{"formula": "H-transfer step from adsorbed CH₂CHCHCH₂ to the Ir(100) surface, CH₂CHCHCH₂* → CH₂CHCHCH* + H*", "xc": "RPBE//rev-vdW-DF2", "activation barrier relative to the adsorbed reactant [eV]": 0.49, "energy of the activated complex relative to the reactant in the gas phase [eV]": -1.24}
{"formula": "CH₃CH(CH₃)OH* → CH₃CH(CH₂)OH* + H* on Cp-precovered Ru(0001) (1.9 Cp/nm²)", "case": "in-plane cell area 1.59 nm²", "xc": "rev-vdW-DF2", "remark": "this method missed its lab check on clean surfaces' barriers", "activation barrier relative to the adsorbed reactant [eV]": 0.69}
{"formula": "the reaction MoO2(acac)2* → MoO(acac)2* + O* on Mo(110) precovered with 14.3 Zn per nm²", "case": "1.75 nm² cell, acac: acetylacetonate", "xc": "r2SCAN+rVV10//rev-vdW-DF2", "remark": "the same calculation in rev-vdW-DF2 missed its lab check on clean surfaces' barriers", "activation barrier relative to the adsorbed reactant [eV]": 1.36, "energy of the activated complex relative to the reactant in the gas phase [eV]": -1.02}
{"formula": "adsorbed HN(CH₃)₂ → adsorbed N(CH₃)₂ + adsorbed H on θ-CuAl₂(101) with Al/Cu termination", "xc": "r2SCAN+rVV10//rev-vdW-DF2", "remark": "the same calculation in rev-vdW-DF2 missed its lab check", "activation barrier relative to the adsorbed reactant [eV]": 1.12, "energy of the activated complex relative to the reactant in the gas phase [eV]": -0.23}
{"formula": "H loss from cyclo[C(CH)CHCHCHCH]* to the surface, giving cyclo[C(C)CHCHCHCH]* + H*, on Rh(100)", "xc": "r2SCAN+rVV10//rev-vdW-DF2", "remark": "the same calculation in rev-vdW-DF2 missed its lab check", "activation barrier relative to the adsorbed reactant [eV]": 0.51}
{"formula": "reaction Co(tmeda)Cl2* → Co(CH3N(CH2)CH2CH2N(CH3)CH3)Cl2* + H* on Si-terminated CoSi2(111) precovered with 6.1 I per nm²", "case": "1.49 nm² cell, tmeda: tetramethylethylenediamine", "xc": "RPBE//rev-vdW-DF2", "remark": "an adsorbed state may be short-lived; the layer rearranges into a higher form than its reference, and a lower one may exist; the search may have missed a lower arrangement of the layer; the barrier may be too low, as DFT didn't follow the whole path; the reactant is unbound in this method, so this means little", "activation barrier relative to the adsorbed reactant [eV]": 2.55}
{"formula": "the reaction SiH2Cl2* → SiHCl2* + H* on Si-terminated tetragonal WSi2(112) precovered with 18.5 W per nm²", "case": "1.24 nm² cell", "xc": "r2SCAN+rVV10//rev-vdW-DF2", "remark": "the same calculation in rev-vdW-DF2 missed its lab check on clean surfaces' barriers; the surface itself rearranges; an adsorbed state may be short-lived; it may split as it lands; the layer is metastable; only an estimate, as no saddle converged; a reactant or product has no intact minimum; further bonds break past the saddle", "activation barrier relative to the adsorbed reactant [eV]": 0.01}
{"formula": "HCO(ads) → CO(ads) + H(ads) on Al-terminated Ni₂Al₃(101̄1)", "xc": "rev-vdW-DF2", "remark": "this method missed its lab check; a much lower path may exist", "activation barrier relative to the adsorbed reactant [eV]": 1.72}
{"formula": "reaction Ru(Me-amd)2(CO)2* → Ru(Me-amd)2(CO)* + CO* on Al/Ru-terminated RuAl(110)", "case": "Me-amd: N,N'-dimethylacetamidinate", "xc": "r2SCAN+rVV10//rev-vdW-DF2", "remark": "the same calculation in rev-vdW-DF2 missed its lab check; the barrier may be too low, as DFT didn't follow the whole path; the slab's lower magnetic state isn't used", "activation barrier relative to the adsorbed reactant [eV]": 0.19, "energy of the activated complex relative to the reactant in the gas phase [eV]": -4.70}
{"formula": "CH₃CCHCCH(ads) → CH₂CCHCCH(ads) + H(ads) on Al-terminated NiAl(100)", "xc": "r2SCAN+rVV10//rev-vdW-DF2", "remark": "the same calculation in rev-vdW-DF2 missed its lab check", "activation barrier relative to the adsorbed reactant [eV]": 0.88}